DFT results

compound	case	method	remark	-1/-2 trap level above the In0.5Ga0.5As valence band edge [eV]
interstitial O near the interface of Al2O3 on cation-terminated In0.5Ga0.5As(001)	0.7 Å into the In0.5Ga0.5As from interface 2, the lower cation-terminated (001) face of In0.5Ga0.5As against Al2O3, bonded to 1 As + 1 In at charge +2, bonded to 1 Al + 1 Ga + 1 In at charge -2	TASK	one site in one model; one charge is only metastable; includes a wider rearrangement of the stack; the defect moves or rebonds away from this site; not converged with the cell's size; a charge may be bound only by the small cell; its depth differs with its charge; the same calculation in HSE06 missed its lab check	-0.09